Simulation summary

With r2SCAN+U, we obtain for EuMg5As4 (P-3m1) a Curie point Tc of 7.6 K, a mean-field ordering temperature of 16 K, a Weiss temperature of 16 K and a magnon bandwidth W of 1.7 meV.

Calculations on ScNi2B2 (I4/mmm) with r²SCAN yield a Curie point Tc of 36 K, a mean-field ordering temperature of 44 K, a Weiss temperature of 44 K, a spin-wave stiffness of 231 meV Å² and a magnetic exchange stiffness (Aex) of 0.66 pJ/m.